Calculated properties

wurtzite GaN, N_i-B_Ga pair, charge -1, atom: B with 4 N at 1.44 to 1.70 Å, part of the defect | r²SCAN | B Bader charge q (ground state) 2.18 e
reaction In(SH)3(g) + e⁻ → In(SH)2(g) + SH⁻(g) | PBE0-D3(BJ)//ωB97X-D3(BJ) (remark: not checked against measurements) | E_th (thermochemical, 0 K) 0.81 eV
reaction C6H6* → cyclo[CCHCHCHCHCH]* + H* on Si-terminated tetragonal MoSi2(112) | RPBE//rev-vdW-DF2 (remark: not checked against measurements) | ΔE_r (each adsorbed species calculated separately) -0.83 eV
N_O defect in amorphous InGaZnO4, O site originally coordinated by two Ga at 1.84 and 1.88 Å and one Zn at 2.03 Å | r²SCAN (remark: a learned potential made the glass; not checked against measurements, and a related check on crystals missed; the RPA puts such levels lower in energy; one site in one model) | transition level (-1/+1) below E_c 0.71 eV